Simulation summary

one Zr atom on free-standing graphene with a single C vacancy, where it lands by r2SCAN+rVV10 => Bader effective charge of Zr, positive for electron loss 1.72 e, Hirshfeld spin moment of Zr 0.00 μ_B, net spin moment 0 μ_B, d_min(Zr–C) 2.05 Å
Si⁻ production from gas-phase SiH by electron attachment with H atom loss by CCSD(T)//ωB97X-D3(BJ) (remark: not checked against measurements) => thermochemical threshold at 0 K 1.64 eV
antimony-doped zinc blende AlN, 25 at.% on the cation sublattice, fully relaxed, single Al36Sb12N48 SQS by PBEsol (remark: not checked against measurements) => cell parameter a 4.566 Å
indium gallium zinc oxide (space group #10), gallium-site gold (AuGa), Ga and Zn ordered in rows, charge +1, spin 1/2, about Cs symmetry, nucleus: Au with 5 O at 1.98 to 2.24 Å, part of the defect, 2.24 Å from the atom with the most spin by DD-PBE0 on HSE06 geometries => Voronoi spin population of the atom 0.241 electrons
α-cristobalite SiO2(101) slab bearing 4.9 single silanols (≡Si-OH) per square nanometer of surface, band of the Si-O stretch of OH bonded to Si (mixed with the bend of OH bonded to Si; motion of the slab's own bonds; 4 modes per cell) at the reacting site before the step O-H* + RuCp2 → O-Ru(C5H5)* + CpH, A_cell = 1.6 nm² by PBEsol (remark: not checked against measurements; rough, from few k-points) => infrared intensity per cell, sum of the two in-plane polarizations 610 km/mol
amorphous In-Ga-Zn oxide (In:Ga:Zn = 1:3:2), Zn atom (neighbours O at 1.90, 1.91 and 2.00 Å; H at 1.85 Å; nearest metal Zn at 2.74 Å; 1.66 Å from the defect) at an O vacancy holding two H (charge +1; as one H on metal and a hydroxyl; the missing O was bonded to 2 Ga and 2 Zn; nearest metals Zn at 1.7 Å, Ga at 1.9 Å, Ga at 2.3 Å, Zn at 2.5 Å and Ga at 3.4 Å) by LAK on r2SCAN geometries (remark: not checked against measurements; a learned potential made the glass; it may ionize in a larger cell; the isotropic part lacks core polarization; this form is never the stable one in HSE06) => isotropic value of the ⁶⁷Zn hyperfine A tensor 131 MHz, ⁶⁷Zn hyperfine principal value (smallest in magnitude) 122 MHz, ⁶⁷Zn HFC tensor principal value of intermediate magnitude 124 MHz, principal ⁶⁷Zn hyperfine coupling constant of largest magnitude 145 MHz
Ga-Zn-O in the amorphous phase (Ga:Zn at. ratio 1:5), Zn atom (with a share of the trapped electrons; neighbours O at 1.95 and 2.11 Å; H at 2.01 Å; nearest metal Ga at 2.39 Å; 1.44 Å from the defect) at an O vacancy holding one H (charge -1; as H on metal; the missing O was bonded to 1 Ga and 3 Zn; nearest metals Zn at 1.4 Å, Zn at 1.9 Å, Zn at 2.0 Å, Ga at 2.3 Å and Zn at 3.3 Å) by r²SCAN (remark: such values missed their lab check; a learned potential made the glass; it may ionize in a larger cell; metals trap two of the electrons, and in HSE06 such forms are almost never as stable as charge +1) => ⁶⁷Zn C_Q -37.5 MHz, ηQ 0.27
gas-phase reaction ZnH2 + HF → ZnHF + H2 by transition-state theory on CCSD(T)//PBE0-D3(BJ) (remark: not checked against measurements; the barrier from the reactants' complex may be much higher) => log10 of the pseudo-first-order rate coefficient (s⁻¹) at 200 °C under 100 Pa of the co-reactant 0.7, log10 of the pseudo-first-order rate coefficient (s⁻¹) at 300 °C under 100 Pa of the co-reactant 1.3, log10 of the pseudo-first-order rate coefficient (s⁻¹) at 400 °C under 100 Pa of the co-reactant 1.8
gas-phase reaction SiF4 → SiF3 + F by a collision-limit estimate on r2SCAN-D4//PBE0-D3(BJ) (remark: not checked against measurements) => log10 of an upper bound on the high-pressure rate constant in s⁻¹ at 200 °C -55.0, log10 of an upper bound on the high-pressure rate constant in s⁻¹ at 300 °C -42.3, log10 of an upper bound on the high-pressure rate constant in s⁻¹ at 400 °C -33.3
freestanding HfO2 membrane with (-111) faces and 5 cation layers, derived from the monoclinic P21/c polymorph, each surface carrying 3 added HCl per 44 Å² by r2SCAN on r2SCAN+rVV10 geometries (remark: not checked against measurements; sensitive to the arrangement of H) => magnitude of the vacuum potential step across the slab 0.00 eV
amorphous Al2O3 layer between (001)-oriented TiN electrodes, O atom (bonded to 3 Al at 1.74 to 1.82 Å; 3.9 Å into the amorphous Al2O3 from the electrode's outer plane) in a stack by r2SCAN ΔSCF (remark: atoms' shifts narrowly missed their lab check; one small model of the interface; the stack has a lower, rebuilt form; the shift's zero is unsure by a few tenths of an eV) => O 1s binding energy shift relative to the average in amorphous Al2O3 at 3 to 5.5 Å from the metal 0.01 eV
In-Ga-Zn oxide (amorphous, 2:1:1 metal atomic ratio), O atom (bonded to 2 In and 1 Zn; 3.09 Å from the defect) at interstitial H (charge -1; as H on metal; nearest metals Ga at 1.6 Å, Zn at 2.4 Å, In at 2.7 Å, In at 3.3 Å and In at 3.3 Å) by r²SCAN (remark: such values missed their lab check; a learned potential made the glass; usually not the lowest form at this charge) => ¹⁷O C_Q 5.38 MHz, ηQ 0.43